First-principles data

CsCl-type FeSi, -0.5% uniaxial strain along [001]
functional: DFT (LDA)
remark: doubtful
⟨v<sub>F</sub>⟩: 1.775 10⁵ m/s

CaZrPI [R3m]
functional: DFT (r2SCAN)
⟨v<sub>F</sub>⟩: 1.688 10⁵ m/s

α-Hf
functional: revTPSS
remark: doubtful
⟨v<sub>F</sub>⟩: 3.633 10⁵ m/s

PtCu3 [Pm-3m], +2% biaxial strain in the (110) plane
functional: hybrid DFT (HSE06)
remark: doubtful
⟨v<sub>F</sub>⟩: 8.766 10⁵ m/s

ZrTlAl<sub>2</sub> [P4/mmm]
functional: HSEsol+SOC
remark: doubtful
⟨v<sub>F</sub>⟩: 6.194 10⁵ m/s

WC-type ZrTe, +1.5% uniaxial strain along [1-100]
functional: DFT (PBEsol)
⟨v<sub>F</sub>⟩: 2.830 10⁵ m/s
strain energy E<sub>s</sub>: 1.470 meV per atom
σ<sub>uniaxial</sub> (tensile > 0): 1.388 GPa

HfNb2In [P4/mmm]
functional: OFR2
remark: doubtful
⟨v<sub>F</sub>⟩: 2.716 10⁵ m/s

L1₂-ordered Pt<sub>3</sub>Ag, +0.5% uniaxial strain along [110]
functional: WC
⟨v<sub>F</sub>⟩: 4.186 10⁵ m/s

Pd2CuIn [P4/mmm], +1% biaxial strain in the (110) plane
functional: TM
remark: doubtful
⟨v<sub>F</sub>⟩: 5.960 10⁵ m/s

AgSnBi [I4mm]
functional: DFT (LDA)
remark: doubtful
⟨v<sub>F</sub>⟩: 8.233 10⁵ m/s

DyRbSe<sub>2</sub> [R-3m]
functional: DFT (PBEsol)
⟨v<sub>F</sub>⟩: 0.439 10⁵ m/s
degree of spin polarisation around E<sub>F</sub>: -99.68 %
highest spin moment of any atom: 4.799 μB

Ni<sub>2</sub>AuZn [I4/mmm]
functional: DFT (r2SCAN)
⟨v<sub>F</sub>⟩: 3.174 10⁵ m/s

NiAs-type TiS, at 3 GPa
functional: hybrid DFT (HSE06)
⟨v<sub>F</sub>⟩: 3.282 10⁵ m/s

CV<sub>2</sub> [P-3m1], +1% biaxial strain in the (11-20) plane
functional: hybrid DFT (HSE06)
⟨v<sub>F</sub>⟩: 2.681 10⁵ m/s
strain energy E<sub>s</sub>: 3.239 meV per atom
average in-plane stress (σ<sub>xx</sub> + σ<sub>yy</sub>)/2 (tensile > 0): 4.723 GPa

L12 YPt<sub>3</sub> [Pm-3m]
functional: DFT (r2SCAN)
remark: doubtful
⟨v<sub>F</sub>⟩: 4.255 10⁵ m/s

NiAs-type ScTe, +1.5% shear strain between [1-100] and [11-20]
functional: DFT (PBEsol)
remark: doubtful
⟨v<sub>F</sub>⟩: 3.145 10⁵ m/s